{"compound": "TlMnZrF₇ (thallium manganese zirconium fluoride)", "space_group": "Cmcm, #63", "method": "r2SCAN+U", "electron effective mass [m0]": 1.60}
{"compound": "intermetallic BaPd₃Zn₂", "space_group": "P6/mmm, #191", "method": "r²SCAN", "Ba 5d contribution to N(E_F) in states per eV per Ba atom": 0.38, "Pd 4d contribution to N(E_F) in states per eV per Pd atom": 0.10, "Zn 3d contribution to N(E_F) in states per eV per Zn atom": 0.006}
{"compound": "Sr₄CrMoO₈ (strontium chromium molybdenum oxide)", "space_group": "C2/m, #12", "method": "r2SCAN+U shifted to the HSE06 gap", "calculated onset energy in excess of the band gap E_g [eV]": 0.60, "lowest photon energy with direct absorption coefficient α_dir ≥ 10 μm⁻¹ [eV]": 2.42, "coefficient of direct absorption for 589 nm light [per μm]": 0.073, "photovoltaic efficiency limit of a 0.5 μm film from direct optical transitions [%]": 12.2}
{"compound": "PuCl₅F", "space_group": "Imm2, #44", "method": "r2SCAN+rVV10", "mean Pu Bader volume [Å³]": 17.0, "mean Cl Bader volume [Å³]": 31.3, "mean F Bader volume [Å³]": 15.9}